DFT results

We ran r2SCAN-L on CaAlSiN$_3$ (CASN) [Cc] and found that its computed lowest direct bandgap is 3.57 eV. In the lab, CaAlSiN3 (orthorhombic, Cmc21) shows a band gap of 4.91 eV.

We ran HSE06+D3 on Ga2 Ge1 S6 Sn1 [Fdd2] (remark: D3 may have made this false; it relaxed far from the starting structure) and found that its computed lowest direct bandgap is 2.43 eV.